Formula  Theory  Remark  Radius of the largest interstitial hole, to the nearest nucleus [Å]
(21-31) twin in hexagonal close-packed titanium  r2SCAN  r2SCAN puts another bulk phase lower; may depend on the cell's size; the boundary is a wide layer  2.06